Task: estimate the SCAN result for a neutral vacancy on the W sublattice in δ-WC (36-atom cell).
Answer: DOS near EF (about ±0.4 eV) 0.236 states/eV per atom

Task: estimate the PBEsol result for ordered Cs0.5K0.5RbZrF6 (space group P3m1, No. 156).
Answer: theoretical band gap 6.9 eV